Within vdW-DF2, O$_2$ on the bare Ta-terminated θ-TaN(0001) surface (coverage 1.12 per nm², reacted: split into 2 × O (on Ta), 1 O-O bond opened) (remark: the surface is metastable, as it has a lower form) is found to have a d$_{min}$(O_ads-Ta_surf) of 2.07 Å.